Formula	Symmetry	Case	Method	Remark	Surface energy [J/m2]	expt.
Ag3 Al4	R3m	(11-20) slab, 4.4 Å film	PBEsol	-	1.1	-
As1 In1 Pt2	Pmn2_1	(100) slab, 3.7 Å film	PBEsol	-	0.9	-
β-tin Si	-	(001) slab, 4.0 Å film	r2SCAN	doubtful: it includes the strain energy of another functional's geometry	0.8	Si (Fd-3m): surface energy 1.24 J/m²
Ga1 Li1 Se2	R3m	(11-20) slab, 12.2 Å film	PET-OMAD-S+D3(BJ) (machine-learned potential)	-	0.5	-
As1 Ga1 In1 Sb1	R3m	(11-20) slab, 8.6 Å film	PBEsol	-	0.5	-
B20 NiSi	P213	(001) surface, 9.0 Å film	PBEsol	doubtful: it includes the strain energy of another functional's geometry	1.2	-
Co1 Fe1	Imma	(001) slab, 15.9 Å film	LDA	doubtful: it includes the strain energy of another functional's geometry	3.1	-
Hf1 O4 Zr1	P2_1	(100) slab, 10.1 Å film	PBEsol	-	1.9	-
C1 S1 Si1 Zn1	R3m	(11-20) slab, 4.9 Å film	PBE+D3(BJ)	doubtful: it includes the strain energy of another functional's geometry	1.4	-
face-centered cubic Li	-	(001) slab, 19.4 Å film	PBEsol	-	0.5	-
Zn5Se4Te	I-4m2	(100) surface, 4.1 Å film	PBE	-	0.2	-
Zr2InC MAX phase	P6_3/mmc	(10-10) slab, 5.8 Å film	SevenNet-l3i5 (machine-learned potential)	-	1.5	-